PdNb$_2$S$_6$ (C2/m, no. 12) by LDA (remark: doubtful: it includes the strain energy of another functional's geometry) => enthalpy of formation -1.01 eV/atom
AuCuAl$_2$(100) surface (P2$_1$/m, no. 11), 6.2 Å slab by PBEsol => electronic density of states near the Fermi level (within about 0.2 eV) 0.331 states/eV per atom
BiSbSeTe$_2$, sheet by r2SCAN => conduction band minimum below the vacuum level 4.30 eV
CuPt-ordered Ga$_{0.5}$Al$_{0.5}$As(11$\bar{2}$0) surface, 6.0 Å slab by r2SCAN => mean distance to the closest neighbouring atom 2.438 Å, distance between the top and bottom atomic planes of the slab 4.469 Å, smallest interatomic separation 2.421 Å
ordered Ge$_{0.875}$Si$_{0.125}$ (R3m, no. 160), neutral hydrogen interstitial defect, 32 atoms per supercell by revTPSS => theoretical occupied-unoccupied gap 0.000 eV
ordered Nb$_{0.5}$Ta$_{0.5}$(100) surface (Cmmm, no. 65), 9.8 Å slab by PBE (remark: doubtful: it includes the strain energy of another functional's geometry) => γ$_{surf}$ 2.38 J m⁻²
beta-zirconium nitride chloride, neutral nitrogen vacancy, 24 atoms per supercell by SCAN => theoretical occupied-unoccupied gap 0.000 eV
Ga3PAs2 (Imm2), (010) surface, 5.9 Å film by SCAN => VBM depth below vacuum 5.42 eV
CaMgS$_2$(10$\bar{1}$0) surface (R$\bar{3}$m, no. 166), 6.7 Å slab by PBE => mean distance to the closest neighbouring atom 2.509 Å, distance between the top and bottom atomic planes of the slab 6.913 Å, smallest interatomic separation 2.384 Å
BaNi$_2$As$_2$(001) surface (C2/m, no. 12), 11.9 Å slab by PBE => electron work function 4.12 eV
CoPt$_2$Al$_2$(010) surface (Imm2, no. 44), 3.7 Å slab by PBE => electron work function 4.56 eV
AlGa$_2$B$_3$N$_6$(010) surface (Cm, no. 8), 8.6 Å slab by PBEsol (remark: doubtful: the cells may differ in a second way, such as a distortion that only some of them made, so their differences needn't come from the stated change) => conduction band minimum below the vacuum level 3.18 eV